Computed values

Calculations on Zr₅C₂N₃ (space group C2/m) with SevenNet-0 (machine-learned potential) (remark: without LO-TO splitting) yield a top zone-centre optical mode of 579 1/cm.
Calculations on TaAl (space group P4/mmm) with PET-MAD-S 1.6 (machine-learned potential) (remark: without LO-TO splitting) yield a top zone-centre optical mode of 288 1/cm.
Calculations on BaHfCr₂O₇ (space group Imma) with PET-OMat-S (machine-learned potential) (remark: without LO-TO splitting) yield a top zone-centre optical mode of 782 1/cm.
Calculations on Pb₂ZnSeTe₂ (space group I4mm) with PET-OMat-S (machine-learned potential) (remark: without LO-TO splitting) yield a top zone-centre optical mode of 150 1/cm.
With PBEsol, we obtain for ordered RuGe₀.₅Si₀.₅ (space group P2₁) (+1% biaxial strain in the (001) plane) (remark: without LO-TO splitting) a top zone-centre optical mode of 422 1/cm.
Calculations on FePtNi₂ (space group P2/m) with SevenNet-0 (machine-learned potential) (remark: without LO-TO splitting) yield a top zone-centre optical mode of 239 1/cm.
Calculations on ordered Cd₀.₂Hg₀.₈S (space group P3m1) with PET-OMat-S (machine-learned potential) (remark: without LO-TO splitting) yield a top zone-centre optical mode of 271 1/cm.
Calculations on ordered Sn₁.₅Ge₁.₅N₄ (space group R3) with PET-OMAD-S (machine-learned potential) (remark: without LO-TO splitting) yield a top zone-centre optical mode of 789 1/cm.